| compound | space group | case | theory | remark | result |
|---|---|---|---|---|---|
| orthorhombic NaMgVO4 | Pnma | - | r2SCAN | - | density 3.19 g/cm³; formation energy with respect to competing phases 3 meV atom⁻¹; energy of cohesion 5.35 eV/atom |
| Ca5Sb3F | Pnma | interstitial H | the study of a defect (r2SCAN, against HSE06's band edges) | - | defect formation enthalpy at mid-gap EF under the growth conditions most favourable to the defect 1.23 eV; H⁺ interstitial formation energy at the valence band edge 0.74 eV |
| tetragonal CaZnSe2 | P-4m2 | - | r2SCAN+rVV10 | - | E_form -1.19 eV/atom |
| Ac2RuIn | Pmmn | no spin | r2SCAN+rVV10 | - | E_form -0.32 eV/atom |
| tetragonal Ti5SbTe2 | I4/mcm | - | r2SCAN | - | magnetic moment 0.00 Bohr magnetons per atom |
| cubic OsBe | Pm-3m | - | r2SCAN | - | density 15.29 g/cm³; energy of cohesion 5.97 eV/atom; D(EF) 0.71 per eV per atom |
| tetragonal Rh4Ir2AsP2 (001) surface | I4mm | - | RPBE | - | RPBE adsorption energy of N 0.18 eV; RPBE adsorption energy of O 1.18 eV; RPBE adsorption energy of N relative to that of O -1.00 eV |
| germanium containing 10^19.92 gallium atoms per cm³, grown in a 10^−1 bar hydrogen atmosphere at 720 °C and then heat-treated at 300 °C | - | - | VASP (PBEsol with hybrid band edges) | in holes, at the solubility limit | base-10 logarithm of the doping limit per cm³ 20.51 |
| tetragonal TlCuF3 | I4/mcm | - | r2SCAN | - | largest atomic magnetic moment 0.72 μB; volume magnetization μ0M 0.00 T; lowest energy among non-FM spin configurations, referenced to FM -60 meV per magnetic atom |
| trigonal Ba2Th3Ge4 | P-3m1 | - | r2SCAN | - | density 6.60 g/cm³; formation energy with respect to competing phases 132 meV atom⁻¹; energy of cohesion 4.84 eV/atom; D(EF) 0.61 per eV per atom |
| tetragonal PtCdSi | P4/nmm | - | r2SCAN | - | density 10.04 g/cm³; formation energy with respect to competing phases -14 meV atom⁻¹; energy of cohesion 4.28 eV/atom; D(EF) 0.33 per eV per atom |
| cubic RbBaPt4 (110) surface | F-43m | - | r2SCAN+rVV10 | - | E_surf 1.27 J/m² |